First-principles data

HSE06 on r2SCAN geometries predicts that a Ga atom (bonded to 5 O; 3.81 Å from the defect) at an O vacancy (charge +2; the missing O was bonded to 3 Ga; nearest metals Ga at 1.8 Å, Ga at 2.3 Å, Ga at 2.4 Å, Ga at 2.5 Å and In at 3.5 Å) in amorphous In-Ga oxide (In:Ga = 1:5) (remark: such values missed their lab check; a learned potential made the glass) has a quadrupole coupling C_Q of ⁷¹Ga of 10.4 MHz.

DFT (r2SCAN) gives a Ga atom (bonded to 4 O; 2.51 Å from the defect) at interstitial H (charge -1; as H on metal; nearest metals Ga at 1.5 Å, Ga at 2.5 Å, Ga at 2.8 Å, Ga at 3.0 Å and Ga at 3.1 Å) in amorphous Ga-Zn oxide (Ga:Zn = 2:1) (remark: such values missed their lab check; a learned potential made the glass; usually not the lowest form at this charge) a quadrupole coupling C_Q of ⁷¹Ga of -7.4 MHz and a field-gradient asymmetry η of 0.89.